Q: What does transition-state theory on rev-vdW-DF2//r2SCAN+rVV10 give for (benzene)(1,3-cyclohexadiene)ruthenium adsorbed on bare C54 TiSi2(001) surface (1.57 nm² supercell) (remark: not checked against measurements; the adsorbed molecule has a nearly broken bond; the slab has a lower form)?
A: The Arrhenius activation energy of molecular desorption (250 °C) is 2.94 eV, the log10 of the rate constant of molecular desorption in s⁻¹ (150 °C) is -16.0, the log10 of the rate constant of molecular desorption in s⁻¹ (250 °C) is -9.3, the log10 of the rate constant of molecular desorption in s⁻¹ (350 °C) is -4.8 and the log10 of the rate constant of molecular desorption in s⁻¹ (450 °C) is -1.5.